r²SCAN+rVV10 run on atomic N adsorbed on fluorinated β-Ga2O3(010), with 2.9 terminal F and 8.7 bridging F per nm², coverage 0.73 per nm² (remark: the surface is metastable, as it has a lower form; a bond of the surface opens) finished: shortest bond from adsorbate N to surface Ga = 1.90 Å, shortest bond from adsorbate N to surface O = 1.35 Å
r²SCAN+rVV10 run on NH3 adsorbed on GaN(0001), with H on three in four of the top Ga atoms, coverage 0.95 × 10¹⁴ cm⁻², molecular state (remark: the slab has an unscreened polarization field) finished: shortest bond from adsorbate N to surface Ga = 2.04 Å, largest change in N-H bond length on adsorption = 0.006 Å